First-principles data

formula & system & functional & remark & result \\
\hline
cyclo[C(C(CH2)2)CH(O)CHC(CH)CHCH] adsorbed on Ru(0001) & - & rev-vdW-DF2 & - & net Bader charge on the adsorbate -1.38 e; work function change on adsorption (one adsorbate per 1.59 nm²) -0.67 eV; highest harmonic wavenumber of the adsorbate 3086 cm-1 \\
EtI adsorbed on bare Mo(110) & 0.89 intact molecules per nm² & r²SCAN+rVV10 & at best metastable, as a reacted form is lower in r2SCAN+rVV10 & net Bader charge on the adsorbate -0.18 e; work function change on adsorption -0.90 eV \\
iPrOH adsorbed on α-cristobalite SiO2(101) with 4.9 Si-CH3 per nm² & coverage 0.61 per nm², intact & r²SCAN+rVV10 & - & net Bader charge on the adsorbate -0.01 e; vacuum level shift on adsorption -0.02 eV \\